We ran r2SCAN+rVV10 on triclinic Al₂S₄Te [P-1] and found that its total magnetic moment per atom is 0.00 Bohr magnetons per atom.

We ran r2SCAN+rVV10 on rhombohedral GeSb₂Se₅ [R-3m] and found that its total magnetic moment per atom is 0.00 Bohr magnetons per atom.

We ran r²SCAN on NiGa2ZrN4 [R-3m] and found that its total magnetic moment per atom is 0.00 Bohr magnetons per atom.

When KV2O5 [P4/n] is calculated with r2SCAN+U, the total magnetic moment per atom is 0.00 Bohr magnetons per atom.

We ran r²SCAN on tetragonal Au₂O₆Ru [P4₂/mnm] and found that its total magnetic moment per atom is 0.00 Bohr magnetons per atom.

We ran r²SCAN on orthorhombic Be₃CoCu₂Fe [Cmcm] (remark: the magnetic order is undecided) and found that its total magnetic moment per atom is 0.30 Bohr magnetons per atom.

We ran r²SCAN on Ge3N4 [P-3m1] and found that its total magnetic moment per atom is 0.00 Bohr magnetons per atom.

When ZnMn2S3 [Cmc21] is calculated with r²SCAN, the total magnetic moment per atom is 0.00 Bohr magnetons per atom.

When ZrTi2N3 [Immm] is calculated with r²SCAN, the total magnetic moment per atom is 0.00 Bohr magnetons per atom.

When hexagonal CrGa₄N₄V₇ [P6₃mc] is calculated with GGA-PBEsol, the total magnetic moment per atom is 0.08 Bohr magnetons per atom.

When triclinic InO₅RhTi [P1] is calculated with r²SCAN, the total magnetic moment per atom is 0.00 Bohr magnetons per atom.

When BiCd2AuS4 [Cmmm] is calculated with r²SCAN, the total magnetic moment per atom is 0.00 Bohr magnetons per atom.

We ran r²SCAN on Ti5C2S [P63/mmc] and found that its total magnetic moment per atom is 0.00 Bohr magnetons per atom.

We ran rev-vdW-DF2 on Cs2Sn2Se3 [P213] and found that its total magnetic moment per atom is 0.00 Bohr magnetons per atom.

When orthorhombic GaInS [Cmcm] is calculated with r2SCAN+rVV10, the total magnetic moment per atom is 0.00 Bohr magnetons per atom.

When monoclinic GeTe₄Y₂ [P2/c] is calculated with r2SCAN+rVV10, the total magnetic moment per atom is 0.00 Bohr magnetons per atom.